α-cristobalite-type CO2 (P41212) (at 9 GPa) was studied in DFT-LDA, where its ΔH relative to P6222 equals -282.9 meV per atom.